First-principles data

| crystal | symmetry | method | result |
|---|---|---|---|
| As2SeTe2 | R-3m, no. 166 | G0W0@r²SCAN (with r²SCAN's spin-orbit coupling added) | calculated minimum direct band gap (G0W0+SOC) 0.60 eV; calculated energy of the minimum direct gap above Eg in G₀W₀ with SO coupling 0.07 eV |
| SbTe5 | P2/m | r²SCAN+rVV10 | calculated bandgap energy 0.00 eV |
| Al3Cr4Mg4PtS16 | P2/m, no. 10 | HSE | V/N 18.8 Å³ per atom |
| In2O5Sn | Pnma, no. 62 | r²SCAN | formation energy per atom -1.78 eV atom⁻¹ |